Computed values

We ran DFT (PBEsol) on 3-atom Ni nucleus on a Rh(111) substrate (most stable structure located, not reacted with the substrate) (remark: the same calculation in r2SCAN+rVV10 missed its lab check) and found that its average adatom–adatom binding energy per atom of the cluster, isolated-adatom reference (positive = attractive) is 0.37 eV, its adatom detachment energy (one atom, final state an isolated adatom) is 0.75 eV, its per-atom energy with the bulk metal as zero is 0.80 eV and its average energy per atom needed to remove all atoms of the cluster from the surface to vacuum as free atoms is 4.66 eV.
We ran HSE06+D3(BJ)//r2SCAN+rVV10 on a supported Cu_2 cluster on bare α-MoO3(010) (most stable structure located, not reacted with the substrate) (remark: the same calculation in r2SCAN+rVV10 missed its lab check; may include a change of the surface itself; the program warned about an electronic state) and found that its average adatom–adatom binding energy per atom of the cluster, isolated-adatom reference (positive = attractive) is 0.07 eV, its adatom detachment energy (one atom, final state an isolated adatom) is 0.13 eV and its average energy per atom needed to remove all atoms of the cluster from the surface to vacuum as free atoms is 2.36 eV.
When a 3-atom Sb cluster on Ru(0001) (lowest form found, unreacted with the surface) is calculated with RPBE (remark: the same calculation in r2SCAN+rVV10 missed its lab check), the average adatom–adatom binding energy per atom of the cluster, isolated-adatom reference (positive = attractive) is 0.03 eV, the adatom detachment energy (one atom, final state an isolated adatom) is 0.06 eV and the average energy per atom needed to remove all atoms of the cluster from the surface to vacuum as free atoms is 3.96 eV.
When a 3-atom Cu cluster on monolayer 1T-SnS2 (lowest form found, unreacted with the surface) is calculated with DFT (PBEsol) (remark: the same calculation in r2SCAN+rVV10 missed its lab check; a much lower form may have been missed; rests on an intact structure that is metastable against reacting with the surface), the average adatom–adatom binding energy per atom of the cluster, isolated-adatom reference (positive = attractive) is -0.56 eV, the adatom detachment energy (one atom, final state an isolated adatom) is -1.30 eV, the per-atom energy with the bulk metal as zero is 1.28 eV and the average energy per atom needed to remove all atoms of the cluster from the surface to vacuum as free atoms is 2.80 eV.
We ran r2SCAN+rVV10 on 2-atom W nucleus on a Cu(100) substrate (most stable structure located, not reacted with the substrate) (remark: this method missed its lab check) and found that its average adatom–adatom binding energy per atom of the cluster, isolated-adatom reference (positive = attractive) is 1.51 eV, its adatom detachment energy (one atom, final state an isolated adatom) is 3.03 eV, its per-atom energy with the bulk metal as zero is 3.31 eV and its average energy per atom needed to remove all atoms of the cluster from the surface to vacuum as free atoms is 5.04 eV.
When a cluster of 4 Mo atoms on adsorbate-free tetragonal W2N(001) isostructural with β-Mo2N (most stable structure located, not reacted with the substrate) is calculated with RPBE (remark: the same calculation in r2SCAN+rVV10 missed its lab check; rests on an intact structure that is metastable against reacting with the surface; the surface is metastable, as it has a lower form), the average adatom–adatom binding energy per atom of the cluster, isolated-adatom reference (positive = attractive) is 0.67 eV, the adatom detachment energy (one atom, final state an isolated adatom) is 1.32 eV, the per-atom energy with the bulk metal as zero is 1.15 eV, the average energy per atom needed to remove all atoms of the cluster from the surface to vacuum as free atoms is 4.50 eV and the binding energy relative to separate adsorbed clusters of 2 and 2 atoms (positive if bound) is 1.80 eV.
When a 3-atom Cu cluster on Pt(111) (lowest form found, unreacted with the surface) is calculated with RPBE (remark: the same calculation in r2SCAN+rVV10 missed its lab check), the average adatom–adatom binding energy per atom of the cluster, isolated-adatom reference (positive = attractive) is 0.10 eV, the adatom detachment energy (one atom, final state an isolated adatom) is 0.26 eV, the per-atom energy with the bulk metal as zero is 0.15 eV and the average energy per atom needed to remove all atoms of the cluster from the surface to vacuum as free atoms is 2.89 eV.
We ran r2SCAN+rVV10 on 5-atom Cu nucleus on an Al(111) substrate (most stable structure located, not reacted with the substrate) (remark: this method missed its lab check) and found that its average adatom–adatom binding energy per atom of the cluster, isolated-adatom reference (positive = attractive) is 0.54 eV, its adatom detachment energy (one atom, final state an isolated adatom) is 0.76 eV, its per-atom energy with the bulk metal as zero is 0.51 eV, its average energy per atom needed to remove all atoms of the cluster from the surface to vacuum as free atoms is 3.62 eV and its binding energy relative to separate adsorbed clusters of 3 and 2 atoms (positive if bound) is 0.94 eV.
We ran r2SCAN+rVV10 on Sn4 cluster adsorbed on monolayer MoS2 (most stable structure located, not reacted with the substrate) (remark: this method missed its lab check) and found that its average adatom–adatom binding energy per atom of the cluster, isolated-adatom reference (positive = attractive) is 1.33 eV, its adatom detachment energy (one atom, final state an isolated adatom) is 1.96 eV, its average energy per atom needed to remove all atoms of the cluster from the surface to vacuum as free atoms is 2.52 eV and its binding energy relative to separate adsorbed clusters of 2 and 2 atoms (positive if bound) is 2.24 eV.
When 5-atom Rh cluster on α-SiO2(101) (cristobalite) with a surface Cl density of 4.9 nm⁻² (most stable structure located, not reacted with the substrate) is calculated with DFT (PBEsol) (remark: the same calculation in r2SCAN+rVV10 missed its lab check; may include a change of the surface itself; rests on an intact structure that is metastable against reacting with the surface; a cluster reacted with the surface in this method; the flat form isn't level), the average adatom–adatom binding energy per atom of the cluster, isolated-adatom reference (positive = attractive) is 1.60 eV, the adatom detachment energy (one atom, final state an isolated adatom) is 2.52 eV, the per-atom energy with the bulk metal as zero is 2.81 eV, the average energy per atom needed to remove all atoms of the cluster from the surface to vacuum as free atoms is 3.87 eV and the binding energy relative to separate adsorbed clusters of 3 and 2 atoms (positive if bound) is 5.10 eV.
We ran DFT (PBEsol) on Ta4 cluster adsorbed on monolayer WSe2 (most stable structure located, not reacted with the substrate) (remark: the same calculation in r2SCAN+rVV10 missed its lab check; rests on an intact structure that is metastable against reacting with the surface) and found that its average adatom–adatom binding energy per atom of the cluster, isolated-adatom reference (positive = attractive) is 3.17 eV, its adatom detachment energy (one atom, final state an isolated adatom) is 4.63 eV and its binding energy relative to separate adsorbed clusters of 2 and 2 atoms (positive if bound) is 6.46 eV.
When Ir_4 on β-Si3N4(10-10) (4.5 NH2 nm⁻² and 4.5 NH nm⁻²) (most stable structure located, not reacted with the substrate) is calculated with HSE06+D3(BJ)//r2SCAN+rVV10 (remark: the same calculation in r2SCAN+rVV10 missed its lab check; an atom lies within the surface; may include a change of the surface itself; rests on an intact structure that is metastable against reacting with the surface), the average adatom–adatom binding energy per atom of the cluster, isolated-adatom reference (positive = attractive) is 1.68 eV.
When a 6-atom Ni cluster on Ag(111) (lowest form found, unreacted with the surface) is calculated with RPBE (remark: the same calculation in r2SCAN+rVV10 missed its lab check), the average adatom–adatom binding energy per atom of the cluster, isolated-adatom reference (positive = attractive) is 0.87 eV, the adatom detachment energy (one atom, final state an isolated adatom) is 1.01 eV, the per-atom energy with the bulk metal as zero is 1.22 eV, the average energy per atom needed to remove all atoms of the cluster from the surface to vacuum as free atoms is 2.92 eV, the binding energy relative to separate adsorbed clusters of 4 and 2 atoms (positive if bound) is 1.53 eV and the binding energy relative to separate adsorbed clusters of 3 and 3 atoms (positive if bound) is 1.41 eV.
When 4-atom Cu nanocluster on adsorbate-free beta-Mo2N(001) (most stable structure located, not reacted with the substrate) is calculated with r2SCAN+rVV10 (remark: this method missed its lab check; the slab's magnetism may be an artefact), the average adatom–adatom binding energy per atom of the cluster, isolated-adatom reference (positive = attractive) is 0.12 eV, the adatom detachment energy (one atom, final state an isolated adatom) is 0.32 eV, the per-atom energy with the bulk metal as zero is 0.48 eV, the average energy per atom needed to remove all atoms of the cluster from the surface to vacuum as free atoms is 3.66 eV and the binding energy relative to separate adsorbed clusters of 2 and 2 atoms (positive if bound) is 1.27 eV.
When W2 cluster adsorbed on clean GaN(10-10) (most stable structure located, not reacted with the substrate) is calculated with HSE06+D3(BJ)//r2SCAN+rVV10 (remark: the same calculation in r2SCAN+rVV10 missed its lab check; rests on an intact structure that is metastable against reacting with the surface), the average adatom–adatom binding energy per atom of the cluster, isolated-adatom reference (positive = attractive) is 0.80 eV, the adatom detachment energy (one atom, final state an isolated adatom) is 1.60 eV and the average energy per atom needed to remove all atoms of the cluster from the surface to vacuum as free atoms is 4.88 eV.
We ran RPBE on 4-atom Ir nucleus on a Co(0001) substrate (most stable structure located, not reacted with the substrate) (remark: the same calculation in r2SCAN+rVV10 missed its lab check; a larger cell may hold a lower, longer shape; rests on an intact structure that is metastable against reacting with the surface) and found that its average adatom–adatom binding energy per atom of the cluster, isolated-adatom reference (positive = attractive) is 0.47 eV, its adatom detachment energy (one atom, final state an isolated adatom) is 0.85 eV, its per-atom energy with the bulk metal as zero is 1.08 eV, its average energy per atom needed to remove all atoms of the cluster from the surface to vacuum as free atoms is 5.45 eV and its binding energy relative to separate adsorbed clusters of 2 and 2 atoms (positive if bound) is 1.24 eV.
When a 4-atom Ta cluster on bare θ-TaN(0001), ending in Ta (lowest form found, unreacted with the surface) is calculated with RPBE (remark: the same calculation in r2SCAN+rVV10 missed its lab check), the average adatom–adatom binding energy per atom of the cluster, isolated-adatom reference (positive = attractive) is 0.65 eV, the adatom detachment energy (one atom, final state an isolated adatom) is 0.85 eV, the per-atom energy with the bulk metal as zero is 0.65 eV, the average energy per atom needed to remove all atoms of the cluster from the surface to vacuum as free atoms is 6.83 eV and the binding energy relative to separate adsorbed clusters of 2 and 2 atoms (positive if bound) is 0.85 eV.
We ran RPBE on 3-atom Co nucleus on a Ti(0001) substrate (most stable structure located, not reacted with the substrate) (remark: the same calculation in r2SCAN+rVV10 missed its lab check; the slab's magnetism may be an artefact; its magnetic state differs between methods) and found that its average adatom–adatom binding energy per atom of the cluster, isolated-adatom reference (positive = attractive) is 0.04 eV, its adatom detachment energy (one atom, final state an isolated adatom) is 0.11 eV, its per-atom energy with the bulk metal as zero is -0.02 eV and its average energy per atom needed to remove all atoms of the cluster from the surface to vacuum as free atoms is 4.37 eV.
When 5-atom Zn nucleus on a W(110) substrate (most stable structure located, not reacted with the substrate) is calculated with r2SCAN+rVV10 (remark: this method missed its lab check), the average adatom–adatom binding energy per atom of the cluster, isolated-adatom reference (positive = attractive) is 0.23 eV, the adatom detachment energy (one atom, final state an isolated adatom) is 0.36 eV, the per-atom energy with the bulk metal as zero is -0.51 eV, the average energy per atom needed to remove all atoms of the cluster from the surface to vacuum as free atoms is 2.20 eV and the binding energy relative to separate adsorbed clusters of 3 and 2 atoms (positive if bound) is 0.54 eV.
We ran r2SCAN+rVV10 on Ag3 cluster adsorbed on clean InP(110) (most stable structure located, not reacted with the substrate) (remark: this method missed its lab check) and found that its average adatom–adatom binding energy per atom of the cluster, isolated-adatom reference (positive = attractive) is 0.42 eV, its adatom detachment energy (one atom, final state an isolated adatom) is 0.23 eV, its per-atom energy with the bulk metal as zero is 0.80 eV and its average energy per atom needed to remove all atoms of the cluster from the surface to vacuum as free atoms is 2.37 eV.
We ran RPBE on a 2-atom In cluster on Ta(110) (lowest form found, unreacted with the surface) (remark: the same calculation in r2SCAN+rVV10 missed its lab check) and found that its average adatom–adatom binding energy per atom of the cluster, isolated-adatom reference (positive = attractive) is 0.06 eV, its adatom detachment energy (one atom, final state an isolated adatom) is 0.12 eV and its average energy per atom needed to remove all atoms of the cluster from the surface to vacuum as free atoms is 2.47 eV.
We ran r2SCAN+rVV10 on a 3-atom Ni cluster on bare ZrN(100) (lowest form found, unreacted with the surface) (remark: this method missed its lab check) and found that its average adatom–adatom binding energy per atom of the cluster, isolated-adatom reference (positive = attractive) is 0.42 eV, its per-atom energy with the bulk metal as zero is 1.10 eV and its average energy per atom needed to remove all atoms of the cluster from the surface to vacuum as free atoms is 3.75 eV.
We ran HSE06+D3(BJ)//r2SCAN+rVV10 on a cluster of 4 Cu atoms on Si(100)-(2×1) whose dimers each bear one OH group and one H atom, with the OH groups confined to one side of the row (most stable structure located, not reacted with the substrate) (remark: the same calculation in r2SCAN+rVV10 missed its lab check; an atom lies within the surface; may include a change of the surface itself; includes the cost of raising sunken adatoms to the surface; rests on an intact structure that is metastable against reacting with the surface) and found that its average adatom–adatom binding energy per atom of the cluster, isolated-adatom reference (positive = attractive) is 0.53 eV.
We ran rev-vdW-DF2 on a supported Al_3 cluster on bare α-Al2O3(0001) (most stable structure located, not reacted with the substrate) (remark: the same calculation in r2SCAN+rVV10 missed its lab check) and found that its average adatom–adatom binding energy per atom of the cluster, isolated-adatom reference (positive = attractive) is 0.19 eV, its adatom detachment energy (one atom, final state an isolated adatom) is 0.59 eV, its per-atom energy with the bulk metal as zero is 0.53 eV and its average energy per atom needed to remove all atoms of the cluster from the surface to vacuum as free atoms is 2.81 eV.
When 5-atom Rh nucleus on an Ir(111) substrate (most stable structure located, not reacted with the substrate) is calculated with r2SCAN+rVV10 (remark: this method missed its lab check; its magnetic state differs between methods), the average adatom–adatom binding energy per atom of the cluster, isolated-adatom reference (positive = attractive) is 0.62 eV, the per-atom energy with the bulk metal as zero is 0.68 eV, the average energy per atom needed to remove all atoms of the cluster from the surface to vacuum as free atoms is 5.11 eV and the binding energy relative to separate adsorbed clusters of 3 and 2 atoms (positive if bound) is 1.09 eV.
When Cu 2-atom cluster supported on TiN(111) with a complete F layer occupying the next layer of N sites (most stable structure located, not reacted with the substrate) is calculated with RPBE (remark: the same calculation in r2SCAN+rVV10 missed its lab check; an idealized termination), the average adatom–adatom binding energy per atom of the cluster, isolated-adatom reference (positive = attractive) is 1.03 eV, the adatom detachment energy (one atom, final state an isolated adatom) is 2.07 eV, the per-atom energy with the bulk metal as zero is 2.00 eV and the average energy per atom needed to remove all atoms of the cluster from the surface to vacuum as free atoms is 1.04 eV.
We ran r2SCAN+rVV10 on Rh_5 cluster on the clean m-HfO2(-111) surface (most stable structure located, not reacted with the substrate) (remark: this method missed its lab check; rests on an intact structure that is metastable against reacting with the surface) and found that its average adatom–adatom binding energy per atom of the cluster, isolated-adatom reference (positive = attractive) is 1.20 eV and its adatom detachment energy (one atom, final state an isolated adatom) is 1.83 eV.
We ran RPBE on a 3-atom Ru cluster on bare CoSi2(111), ending in a Si-Co-Si trilayer (lowest form found, unreacted with the surface) (remark: the same calculation in r2SCAN+rVV10 missed its lab check; rests on an intact structure that is metastable against reacting with the surface; the flat form isn't level) and found that its average adatom–adatom binding energy per atom of the cluster, isolated-adatom reference (positive = attractive) is -0.43 eV, its per-atom energy with the bulk metal as zero is 0.25 eV and its average energy per atom needed to remove all atoms of the cluster from the surface to vacuum as free atoms is 5.73 eV.
When a 2-atom Sb cluster on graphene (lowest form found, unreacted with the surface) is calculated with r2SCAN+rVV10 (remark: this method missed its lab check), the average adatom–adatom binding energy per atom of the cluster, isolated-adatom reference (positive = attractive) is 1.41 eV, the adatom detachment energy (one atom, final state an isolated adatom) is 2.82 eV and the average energy per atom needed to remove all atoms of the cluster from the surface to vacuum as free atoms is 1.58 eV.
We ran r2SCAN+rVV10 on Ru4 cluster adsorbed on clean IrO2(110) (most stable structure located, not reacted with the substrate) (remark: this method missed its lab check; may include a change of the surface itself; the thin slab distorts) and found that its average adatom–adatom binding energy per atom of the cluster, isolated-adatom reference (positive = attractive) is 1.11 eV and its adatom detachment energy (one atom, final state an isolated adatom) is 2.10 eV.
We ran rev-vdW-DF2 on a 3-atom W nanocluster on the clean (10-10) face of wurtzite-type ZnO (most stable structure located, not reacted with the substrate) (remark: the same calculation in r2SCAN+rVV10 missed its lab check; rests on an intact structure that is metastable against reacting with the surface) and found that its average adatom–adatom binding energy per atom of the cluster, isolated-adatom reference (positive = attractive) is 2.52 eV, its adatom detachment energy (one atom, final state an isolated adatom) is 3.43 eV, its per-atom energy with the bulk metal as zero is 3.23 eV and its average energy per atom needed to remove all atoms of the cluster from the surface to vacuum as free atoms is 5.50 eV.
When Ti3 cluster adsorbed on clean TiC(100) (most stable structure located, not reacted with the substrate) is calculated with RPBE (remark: the same calculation in r2SCAN+rVV10 missed its lab check), the average adatom–adatom binding energy per atom of the cluster, isolated-adatom reference (positive = attractive) is 0.44 eV, the adatom detachment energy (one atom, final state an isolated adatom) is 0.80 eV, the per-atom energy with the bulk metal as zero is 0.81 eV and the average energy per atom needed to remove all atoms of the cluster from the surface to vacuum as free atoms is 4.01 eV.